aqueous complex formation ([Hf(OH)$_2$(H$_2$O)$_6$]^2+ + C$_2$H$_5$NO$_2$ = [Hf(C$_2$H$_5$NO$_2$)(OH)$_2$(H$_2$O)$_3$]^2+ + 3 H$_2$O), ligand, in any protonation state: glycinate; PBE0-D3(BJ)/SMD//B3LYP-D4 with 12 explicit outer waters (remark: not checked against measurements, and ωB97M-V/SMD's mean absolute error on binding constants is 1.8 log units); log10(K$_{eq}$) at T = 25 °C 7.4
aqueous ligand substitution [MoO$_2$(OH)$_2$(H$_2$O)] + C$_6$H$_6$O$_2$ → [MoO$_2$(C$_6$H$_5$O$_2$)(OH)(H$_2$O)] + H$_2$O, ligand, in any protonation state: catecholate; r2SCAN-D4/SMD//B3LYP-D4 with no outer waters (remark: not checked against measurements, and ωB97M-V/SMD's mean absolute error on binding constants is 8.1 log units); log10(K$_{eq}$) at T = 25 °C 0.9
aqueous ligand substitution [Zr(OH)$_4$(H$_2$O)$_2$] + NH$_2$OH → [Zr(NH$_2$O)(OH)$_3$(H$_2$O)$_2$] + H$_2$O, ligand, in any protonation state: hydroxylamine; ωB97M-V/C-PCM//B3LYP-D4 with no outer waters (remark: not checked against measurements, and ωB97M-V/SMD's mean absolute error on binding constants is 8.1 log units); log10(K$_{eq}$) at T = 25 °C 0.8
aqueous equilibrium [MoO3(OH)]⁻ + C3H6O3 ⇌ [MoO2(C3H4O3)(OH)(H2O)]⁻, ligand, in any protonation state: L-lactate; LC-ωPBE-D3(BJ)/SMD//B3LYP-D4 with no outer waters (remark: not checked against measurements, and ωB97M-V/SMD's mean absolute error on binding constants is 8.1 log units); log10(K$_{eq}$) at T = 25 °C 1.5
complexation equilibrium [ZrCl$_3$(OH)(H$_2$O)$_2$] + H⁺ + Cl⁻ ⇌ [ZrCl$_4$(H$_2$O)$_2$] + H$_2$O in aqueous medium; PBE0-D3(BJ)/SMD//B3LYP-D4 with no outer waters and a literature proton hydration energy (remark: not checked against measurements, and ωB97M-V/SMD's mean absolute error on binding constants is 8.1 log units); log10(K$_{eq}$) at T = 25 °C 4.9
[SiO(OH)$_3$]⁻ + H$_4$SiO$_4$ = [Si(H$_2$SiO$_4$)(OH)$_3$]⁻ + H$_2$O (aqueous), ligand, in any protonation state: silicate; LC-ωPBE-D3(BJ)/SMD//B3LYP-D4 with no outer waters (remark: not checked against measurements, and ωB97M-V/SMD's mean absolute error on binding constants is 8.1 log units); log10(K$_{eq}$) at T = 25 °C 3.4
equilibrium in water between reactants [NbO(OH)₄(H₂O)]⁻ + Cl⁻ + H⁺ and products [NbOCl(OH)₃(H₂O)]⁻ + H₂O; LC-ωPBE-D3(BJ)/SMD//B3LYP-D4 with no outer waters and a literature proton hydration energy (remark: not checked against measurements, and ωB97M-V/SMD's mean absolute error on binding constants is 8.1 log units); log10(K$_{eq}$) at T = 25 °C 13.2
reaction [Hf(OH)$_6$]²⁻ + H$_4$SiO$_4$ ⇌ [Hf(H$_3$SiO$_4$)(OH)$_5$]²⁻ + H$_2$O in aqueous solution, ligand, in any protonation state: silicate; ωB97M-V/SMD//B3LYP-D4 with 12 explicit outer waters plus a DLPNO-CCSD(T) correction found without them (remark: not checked against measurements, and ωB97M-V/SMD's mean absolute error on binding constants is 1.8 log units; a structure keeps a stray imaginary mode); log10(K$_{eq}$) at T = 25 °C 5.2
aqueous equilibrium [TeO(OH)5]⁻ + C2H2O4 ⇌ [TeO(C2O4)(OH)3]⁻ + 2 H2O, ligand, in any protonation state: oxalate; ωB97M-V/SMD//B3LYP-D4 with 12 explicit outer waters (remark: not checked against measurements, and ωB97M-V/SMD's mean absolute error on binding constants is 1.8 log units); log10(K$_{eq}$) at T = 25 °C 1.8; standard Gibbs energy of reaction (Δ$_r$G°) at 25 °C -10.0 kJ mol⁻¹
the aqueous equilibrium [ZrCl2(OH)2(H2O)2] + Cl⁻ + H⁺ ⇌ [ZrCl3(OH)(H2O)2] + H2O; DLPNO-CCSD(T)/CBS//B3LYP-D4 plus ωB97M-V/SMD solvation with no outer waters and a literature proton hydration energy (remark: not checked against measurements, and ωB97M-V/SMD's mean absolute error on binding constants is 8.1 log units); log10(K$_{eq}$) at T = 25 °C 7.3
reaction of [TeF(OH)$_3$(H$_2$O)] with HF in water to give [TeF$_2$(OH)$_2$] and 2 H$_2$O; r2SCAN-D4/SMD//B3LYP-D4 with no outer waters (remark: not checked against measurements, and ωB97M-V/SMD's mean absolute error on binding constants is 8.1 log units); log10(K$_{eq}$) at T = 25 °C 8.1
aqueous equilibrium [MoO3(OH)]⁻ + C9H7NO ⇌ [MoO3(C9H6NO)(H2O)]⁻, ligand, in any protonation state: 8-hydroxyquinolinate; ωB97M-V/C-PCM//B3LYP-D4 with no outer waters (remark: not checked against measurements, and ωB97M-V/SMD's mean absolute error on binding constants is 8.1 log units); log10(K$_{eq}$) at T = 25 °C -1.0